Computed values

monoclinic Pt16BiAs in C2/m; DFT (PBEsol); Debye temperature from elastic constants: 221.2 K
rhombohedral potassium hydrogen fluoride in R-3m; r2SCAN meta-GGA; Debye temperature from elastic constants: 187.3 K
monoclinic Zr4N3 in C2/m; DFT (PBEsol); Debye temperature from elastic constants: 556.8 K
tetragonal La2Ni3MnGe4 in P-4m2; r2SCAN meta-GGA; Debye temperature from elastic constants: 344.1 K
monoclinic BeZn2Te2Se in Cm; r2SCAN meta-GGA; Debye temperature from elastic constants: 271.0 K
tetragonal Cs3NbO4 in I-42m; DFT (PBEsol); Debye temperature from elastic constants: 144.7 K
orthorhombic ytterbium diiodide in Pnnm; r2SCAN meta-GGA; Debye temperature from elastic constants: 134.3 K
CdHgSe2 in P4/mmm, on the lattice of CdHgS2; DFT (PBEsol); Debye temperature from elastic constants: 238.2 K
Zr2BN in Cmcm; DFT (PBEsol); Debye temperature from elastic constants: 625.9 K
orthorhombic cadmium metavanadate in Amm2; DFT (PBEsol); Debye temperature from elastic constants: 227.2 K
orthorhombic Mg5Ag6Cd in Immm; DFT (PBEsol); Debye temperature from elastic constants: 283.2 K
trigonal InGeO3 in P-31m; r2SCAN meta-GGA; Debye temperature from elastic constants: 411.1 K
monoclinic KRb5Cu2Br4 in C2/m; r2SCAN meta-GGA; Debye temperature from elastic constants: 136.5 K
MgHg2Be2S5 in I-4m2; DFT (PBEsol); Debye temperature from elastic constants: 271.9 K
monoclinic La3Cu2Ga4 in C2/m; DFT (PBEsol); Debye temperature from elastic constants: 284.9 K
rhombohedral Ba4SSe3 in R-3m; r2SCAN meta-GGA; Debye temperature from elastic constants: 223.6 K
hexagonal LiTaTe2 in P63/mmc; optB88-vdW; Debye temperature from elastic constants: 243.5 K
orthorhombic Ba3CdO4 in Cmmm; DFT-LDA; Debye temperature from elastic constants: 259.1 K
IrAuS4 in P2/m; DFT (PBEsol); Debye temperature from elastic constants: 306.9 K
rhombohedral Mg3Hg2STe4 in R3m; r2SCAN meta-GGA; Debye temperature from elastic constants: 172.5 K
SrNbNO2 in I4/mcm; PET-MAD-S 1.6 (machine-learned potential); Debye temperature from elastic constants: 609.0 K
HfTaFe4 in P-3m1; r2SCAN meta-GGA; Debye temperature from elastic constants: 397.9 K
tetragonal In2BP2As in I-4m2; DFT (PBEsol); Debye temperature from elastic constants: 309.5 K
orthorhombic In3GaP2Sb2 in Amm2; MACE-MPA-0 (machine-learned potential); Debye temperature from elastic constants: 220.9 K
tetragonal YAgSe2 in P-421m; r2SCAN meta-GGA; Debye temperature from elastic constants: 248.1 K
orthorhombic Ti5Ga in Cmmm; r2SCAN meta-GGA; Debye temperature from elastic constants: 414.3 K
rhombohedral TiGaH6 in R-3m; DFT (PBEsol); Debye temperature from elastic constants: 691.9 K
monoclinic ZrSeTe in C2/m; r²SCAN+rVV10; Debye temperature from elastic constants: 206.0 K
IrHgTe4 in P2/m; DFT (PBEsol); Debye temperature from elastic constants: 173.4 K
tetragonal carborundum in I-4; DFT (PBEsol); Debye temperature from elastic constants: 1035 K; vs experimental value: SiC (3C, F-43m): Debye temperature = 1200 K (quoted as acoustic-phonon Debye temperature, approximate)
tetragonal Sc2TeS in P4/mmm, on the lattice of Sc2TeSe; r2SCAN meta-GGA; Debye temperature from elastic constants: 321.5 K
monoclinic oxovanadium(V) phosphate in C2/c; PET-OMAD-S (machine-learned potential); Debye temperature from elastic constants: 564.0 K